Computed values

crystal	space group	method	result
tetragonal hafnium tetraboride (HfB$_4$)	P4/mbm	GGA-PBE	crystallographic density D$_x$ 7.94 g/cc; energy above the convex hull of competing phases 330 meV per atom; atomization energy per atom 6.56 eV atom⁻¹; density of states at the Fermi energy 0.19 per eV per atom
orthorhombic TaMgBaN$_3$	Imm2	r2SCAN meta-GGA	theoretical minimum direct energy gap 1.72 eV
rhombohedral Zr$_3$Sc$_3$C$_2$S$_4$	R3m	r2SCAN meta-GGA	bulk modulus K 140 GPa
rhombohedral cadmium phosphorus triselenide (Cd$_2$P$_2$Se$_6$)	R$\bar{3}$	r2SCAN+rVV10	E$_f$ -0.41 eV atom⁻¹
monoclinic Fe$_3$Li$_3$Te$_2$O$_{12}$	P2	r2SCAN meta-GGA	volume 10.3 Å³/atom
tetragonal Cu$_6$NaSe$_2$	P4/mmm	r2SCAN+rVV10	crystallographic density D$_x$ 6.69 g/cc; energy above the convex hull of competing phases 54 meV per atom; atomization energy per atom 3.74 eV atom⁻¹; density of states at the Fermi energy 0.20 per eV per atom
Ti3TaS2	P4mm	r2SCAN+rVV10	net magnetization 0.00 μB per atom
orthorhombic CrCs$_2$O$_3$	Cmcm	r2SCAN+U	max. atomic moment 1.42 μ_B; magnetic polarization J 0.00 T; energy of the lowest non-ferromagnetic order relative to the ferromagnetic state -79.4 meV per magnetic atom